First-principles data

When the gas-phase dissociative ionization e⁻ + CpH → C5H5 (SMILES [C]1=CCC=C1) + H⁺ + 2 e⁻ (parent molecule: cyclopentadiene) is calculated with PBE0-D3(BJ)//ωB97X-D3(BJ), the thermochemical threshold energy at 0 K is 18.43 eV.
We ran ωB97M-V//ωB97X-D3(BJ) on dissociative attachment (e + IF → I + F⁻, gas phase) (remark: not checked against measurements) and found that its thermochemical threshold energy at 0 K is -0.68 eV.
We ran PBE0-D3(BJ)//ωB97X-D3(BJ) on the MoF3Cl2 + Cl⁺ + 2e⁻ channel in the electron ionization of gas-phase MoF3Cl3 (remark: not checked against measurements) and found that its thermochemical threshold energy at 0 K is 14.59 eV.
We ran ωB97M-V//ωB97X-D3(BJ) on dissociative electron capture by gaseous GeH2FCl to give GeH2Cl⁻ and atomic fluorine (remark: not checked against measurements) and found that its thermochemical threshold energy at 0 K is 3.01 eV.
We ran ωB97M-V//ωB97X-D3(BJ) on neutral THF loss from gaseous ZnCl2(thf) upon electron attachment to give ZnCl2⁻ (thf: tetrahydrofuran) (remark: not checked against measurements) and found that its thermochemical threshold energy at 0 K is -0.30 eV.
When the gas-phase dissociative electron attachment e⁻ + GeMe3(Me-amd) → GeMe3 + Me-amd⁻ (Me-amd: N,N'-dimethylacetamidinato) is calculated with r²SCAN-D4//ωB97X-D3(BJ) (remark: not checked against measurements), the thermochemical threshold energy at 0 K is 1.53 eV.
We ran ωB97M-V//ωB97X-D3(BJ) on the gas-phase ion-pair formation e⁻ + SnCp → Sn⁺ + Cp⁻ + e⁻ (remark: not checked against measurements) and found that its thermochemical threshold energy at 0 K is 7.58 eV.
We ran ωB97M-V//ωB97X-D3(BJ) on the gas-phase dissociative electron attachment e⁻ + BH2(iPr) → BH2⁻ + iPr (remark: not checked against measurements; a ground state's spin is unsure) and found that its thermochemical threshold energy at 0 K is 3.95 eV.
When the gas-phase dissociative electron attachment e⁻ + Zn(iBu) → Zn + iBu⁻ is calculated with CCSD(T)//ωB97X-D3(BJ) (remark: not checked against measurements), the thermochemical threshold energy at 0 K is 0.55 eV.
We ran B2GP-PLYP-D3(BJ)//ωB97X-D3(BJ) on dissociative electron capture by gaseous WHF4 to give WF4 + H⁻ (remark: not checked against measurements) and found that its thermochemical threshold energy at 0 K is 1.75 eV.
When electron-induced dipolar dissociation (DD) of an isolated B(OH2) molecule into [H2O]⁺ and B⁻ is calculated with PBE0-D3(BJ)//ωB97X-D3(BJ) (remark: not checked against measurements; the neutral has a lower form), the thermochemical threshold energy at 0 K is 12.30 eV.
We ran CCSD(T)//ωB97X-D3(BJ) on the gas-phase ion-pair formation e⁻ + iPrOH → iPr⁺ + OH⁻ + e⁻ (parent molecule: isopropanol) (remark: not checked against measurements) and found that its thermochemical threshold energy at 0 K is 9.66 eV.
When the formation of the TiCl3⁺/NH2⁻ ion pair in electron collisions with free TiCl3(NH2) molecules is calculated with PBE0-D3(BJ)//ωB97X-D3(BJ) (remark: not checked against measurements), the thermochemical threshold energy at 0 K is 11.72 eV.
We ran ωB97M-V//ωB97X-D3(BJ) on the Ru(PF3)4 + H⁺ + 2e⁻ channel in the electron ionization of gas-phase RuH(PF3)4 (remark: not checked against measurements) and found that its thermochemical threshold energy at 0 K is 16.24 eV.
We ran r²SCAN-D4//ωB97X-D3(BJ) on the gas-phase dissociative ionization e⁻ + SiCpMe → SiMe + Cp⁺ + 2 e⁻ (remark: not checked against measurements) and found that its thermochemical threshold energy at 0 K is 11.11 eV.
When the gas-phase dissociative ionization e⁻ + toluene → C7H7 (SMILES Cc1[c]cccc1) + H⁺ + 2 e⁻ is calculated with CCSD(T)//ωB97X-D3(BJ), the thermochemical threshold energy at 0 K is 18.39 eV.